First-principles data

According to PBEsol, a neutral Ta vacancy (site 2 of 2) in Ta3SnS6 in P63/mcm (40-atom cell, from the pure elements) has a formation energy of 5.28 eV.
According to PBE+D3(BJ), ordered Bi2Zn0.5Cd0.5S4 in #82 (remark: doubtful: it includes the strain energy of another functional's geometry) has a mixing enthalpy with respect to I-42d Bi2CdS4 and I-42d Bi2ZnS4 of 4.068 meV atom⁻¹.
At the PBE level, ordered ZnSe0.2Te0.8 (100) in #82 (4.7 Å film) (remark: doubtful: it includes the strain energy of another functional's geometry) shows a surface energy γ of 0.41 J m⁻².
At the LDA level, a neutral carbon vacancy defect in LuNi2B2C in #139 (30-atom cell) shows a density of states within about 0.4 eV of the Fermi energy of 0.394 states/eV per atom.
At the LDA level, a slab cut parallel to the (0001) plane of VSi2 (about 11 Å thick, with Ti for the outermost V) (remark: doubtful) shows a density of states within about 0.2 eV of the Fermi energy of 0.750 states/eV per atom.
According to HSE06@PBE, Si2GeN4 in #11 has a calculated Eg^dir of 5.384 eV.
At the HSE06 level, bromine on the selenium site in a sheet of ordered AlSe0.5S0.5 (1 in 9) (remark: doubtful) shows a M_tot per cell of 1 Bohr magnetons.
At the PBE+D3(BJ) level, ordered Hf0.8Zr0.2S2 in #12 shows a bulk elastic modulus of 40 GPa.